First-principles data

PET-MAD-S 1.6+D3(BJ) (machine-learned potential) run on Ru4Ge3Si [R3] finished: E_form = -0.38 eV per atom